{"compound": "GeI4", "space_group": "I-42m", "method": "N12-SX", "computed energy band gap [eV]": 2.54}
{"compound": "ScIn3S6", "space_group": "R32", "system": "R32-type order, 50% pairs of dissimilar atoms", "method": "PBEsol", "computed energy band gap [eV]": 1.17}
{"compound": "C2H6Br5SeTa", "space_group": "Cmc21", "method": "rVV10", "computed energy band gap [eV]": 1.83}
{"compound": "MgZnSe2", "space_group": "Aem2", "method": "HSE06", "computed energy band gap [eV]": 2.96}